The (001) facet of Ni-Zn-Ga compound NiZnGa<sub>4</sub> in I4/mcm, #140 (spin polarization neglected) was studied in RPBE (remark: perhaps lowered by a distortion), where its surface energy equals 0.7 J/m2.